scalar-relativistic r2SCAN run on pair of neutral V and Pt atoms in vacuum, lowest electronic state found, head-on collision, by centre-of-mass energy (remark: not checked against measurements) finished: classical turning point at 300 eV = 0.855 Å, classical turning point at 1000 eV = 0.640 Å, classical turning point at 3000 eV = 0.4589 Å